First-principles data

1,3-dimethylimidazol-2-ylidene adsorbed on W(110), with half a layer of O in threefold hollows (2×1) (0.88 intact molecules per nm²) was studied in vdW-DF2, where its shortest bond from adsorbate C to surface W equals 2.39 Å.